{"formula": "Sr5FeMo4O15", "sg": "P1", "xc": "r2SCAN+U shifted to the HSE06 gap", "refractive index at long wavelengths": 2.67, "electronic permittivity": 7.14, "refractive index at 589 nm": 2.73, "birefringence at long wavelengths": 0.077, "birefringence at 589 nm": 1.255, "onset of direct absorption at 1 per μm [eV]": 1.41}
{"formula": "ScZr2Rh3", "sg": "P4/mmm", "xc": "r²SCAN", "elastic constant (C11) [GPa]": 171, "elastic constant (C12) [GPa]": 154, "elastic constant (C13) [GPa]": 152, "elastic constant (C33) [GPa]": 186, "elastic constant (C44) [GPa]": 47.5, "elastic constant (C66) [GPa]": 46.6}
{"formula": "Ti3ZnC2 MAX phase", "xc": "r²SCAN", "reflectance (450 nm) [%]": 50, "reflectance (550 nm) [%]": 41, "reflectance (633 nm) [%]": 38, "reflectance (650 nm) [%]": 37}
{"formula": "Rb2YUTe4", "sg": "P2/m", "xc": "HSE", "calculated band gap [eV]": 1.3}
{"formula": "Ba3(AsO4)2", "sg": "R-3m", "xc": "r²SCAN", "hole mass (in the ab plane) [m_e]": 6.7, "hole mass (along c) [m_e]": 2.1}
{"formula": "LaPtAuGa2", "sg": "P4/nmm", "xc": "r²SCAN", "nearest neighbours (Pt–Ga) [Å]": 2.47, "nearest neighbours (Au–Ga) [Å]": 2.63, "nearest neighbours (La–Ga) [Å]": 3.34}
{"formula": "ZrSnF6", "sg": "Cmme", "xc": "r2SCAN+rVV10", "electron mass within layers [m_e]": 1.6, "electron density of states mass [m_e]": 6.7, "effective density of conduction states at 300 K [per cm³]": 4.3e+20, "distance to the next conduction band [eV]": 0.02, "hole mass [m_e]": 1.7, "hole mass within layers [m_e]": 1.9}
{"formula": "Ba2AgGeSi2", "sg": "Fmmm", "xc": "r²SCAN", "mean Bader charge (Ba) [e]": 1.25, "mean Bader charge (Ag) [e]": -0.50, "mean Bader charge (Ge) [e]": -0.86, "mean Bader charge (Si) [e]": -0.57}